Compound  Symmetry  Case  Method  Average volume per atom [A^3/atom]
ordered Ba0.5Sr0.5HfO3  P4/mmm, no. 123  at a pressure of 12 GPa  SevenNet-l3i5 (machine-learned potential)  13.6